Calculated properties

When Pt2CuAl (space group Cmmm) is calculated with PET-OMAD-S (machine-learned potential), the B_0 is 198 GPa. When ScIn2Al (space group P4/mmm) is calculated with vdW-DF2, the B_0 is 46 GPa.